{"formula": "Na2PbNiO4", "sg": "#20", "case": "temperature: 300", "xc": "Boltzmann equation in PET-OMat, on a structure that the potential relaxed and DFT didn't", "relative weight of the four-phonon channel in the scattering of phonons that carry heat, from MLIP-based Boltzmann transport at room temperature [%]": 5.4, "cutoff MFP giving half of the total lattice thermal conductivity at room temperature by the BTE with a machine-learned force field [nm]": 76.8, "κph(300 K) along a from Boltzmann transport with a machine-learned force field [W/(m K)]": 3.16, "b-axis lattice thermal conductivity at room temperature (machine-learned interatomic potential, phonon BTE) [W/(m K)]": 3.85, "κL,c(300 K) from MLIP + phonon BTE [W/(m K)]": 3.75}
{"formula": "K3SbSeS3", "sg": "R3c", "xc": "r2SCAN+rVV10", "remark": "without LO-TO splitting", "maximum zone-center phonon frequency (no LO-TO splitting) [cm^-1]": 370}
{"formula": "V2MoH", "sg": "#119", "case": "(105) face", "xc": "r2SCAN meta-GGA", "surface energy [J m-2]": 2.68}
{"formula": "defect chalcopyrite CdGa2Te4", "sg": "#82", "case": "(110) face", "xc": "r2SCAN+rVV10", "remark": "may be polar", "surface energy [J m-2]": 0.54}
{"formula": "KSnS2", "sg": "#194", "xc": "rev-vdW-DF2", "magnetic moment per atom [μB per atom]": 0.00}
{"formula": "SnN2", "sg": "#205", "xc": "HSE06 hybrid DFT", "calculated E_gap [eV]": 2.35}
{"formula": "Mg2Zn", "sg": "#58", "xc": "r2SCAN meta-GGA", "volume per atom [Å³ per atom]": 19.4}
{"formula": "Pd2Au3", "sg": "#12", "xc": "r2SCAN meta-GGA", "volume per atom [Å³ per atom]": 16.4}
{"formula": "Na6Ni3Si34", "sg": "#166", "xc": "HSE06 hybrid DFT", "enthalpy of formation [eV per atom]": -0.05}
{"formula": "Ca2H2O", "sg": "P-3m1", "xc": "GW (G0W0@r2SCAN)", "calculated E_gap [eV]": 4.40}
{"formula": "HfVMo", "sg": "#74", "case": "(110) face", "xc": "r2SCAN meta-GGA", "E_vac − EF [eV]": 3.68}
{"formula": "Li2PdH4", "sg": "#139", "xc": "r2SCAN+rVV10", "enthalpy of formation [eV per atom]": -0.34}